Calculated properties

According to hybrid DFT (HSE06), Tl$_{4}$CdNb$_{2}$O$_{8}$ (P$\bar{4}$, tetragonal) has a calculated band-gap energy of 2.73 eV.
According to a fit to the RPA's screening (on r²SCAN's bands), Sr$_{5}$P$_{3}$H (P6$_{3}$/mcm, hexagonal) has a screening parameter μ of 1.21 Å⁻¹.